DFT results

Calculations on the recoil ejection of SiF3 from the surface of HF-modified H:Si(100)-(2×1) (5.1 added HF/nm², originally one H per dimer atom) (whole SiF3 group kicked along the outward surface normal, 1 Si–Si bond to the surface, group's Si atom 1.48 Å below the topmost atom, 1.18 nm² cell, 0 K) with DFT-r2SCAN (remark: Bader's method divides the host's own bonds unreliably) yield a Bader charge of the kicked Si (before the kick) of 2.12 e and a mean Bader charge of the Si bonded to it (before the kick) of 0.81 e.